{"compound": "ordered GaSe0.5S0.5", "space_group": "R3m", "system": "cadmium replacing gallium (next to 1 Ga and 3 S), with 12.5% cadmium", "method": "PBE+D3(BJ)", "remark": "doubtful", "total spin moment ms of the cell [μ_B]": 0.338, "maximum spin magnetic moment on a single atom [μ_B]": 0.042}
{"compound": "InGaAlN3", "space_group": "P3m1", "system": "C substituting for N (next to 1 Al and 3 Ga), 5.56% C", "method": "PBEsol", "remark": "doubtful", "total spin moment ms of the cell [μ_B]": 0.248, "maximum spin magnetic moment on a single atom [μ_B]": 0.046}
{"compound": "zincblende ScN", "space_group": "F-43m", "system": "magnesium replacing scandium, with 12.5% magnesium", "method": "PBE", "total spin moment ms of the cell [μ_B]": 1, "maximum spin magnetic moment on a single atom [μ_B]": 0.111}
{"compound": "Li2SiO3", "space_group": "Cmc2_1", "system": "neutral vacancy on the silicon sublattice, 36-atom supercell", "method": "r2SCAN", "total spin moment ms of the cell [μ_B]": 2, "maximum spin magnetic moment on a single atom [μ_B]": 0.774}
{"compound": "In2GaN3", "space_group": "P3m1", "system": "neutral indium self-interstitial, 36-atom supercell", "method": "r2SCAN", "remark": "doubtful: the moment doesn't fit the electron count, so bands are partly filled on this k-mesh", "total spin moment ms of the cell [μ_B]": 0.840, "maximum spin magnetic moment on a single atom [μ_B]": 0.118}
{"compound": "SnSi5C6", "space_group": "P3m1", "system": "neutral C vacancy (site 3 of 6), 36-atom cell", "method": "PBE", "remark": "doubtful", "total spin moment ms of the cell [μ_B]": 0.400, "maximum spin magnetic moment on a single atom [μ_B]": 0.036}
{"compound": "ScInAl2O6", "space_group": "R3", "system": "neutral vacancy on the aluminum sublattice (site 2 of 2), 40-atom supercell", "method": "LDA", "total spin moment ms of the cell [μ_B]": 3, "maximum spin magnetic moment on a single atom [μ_B]": 0.378}
{"compound": "cubic BAs", "system": "neutral arsenic self-interstitial, 32-atom supercell", "method": "PBE", "remark": "doubtful: the moment doesn't fit the electron count, so bands are partly filled on this k-mesh", "total spin moment ms of the cell [μ_B]": 0.778, "maximum spin magnetic moment on a single atom [μ_B]": 0.057}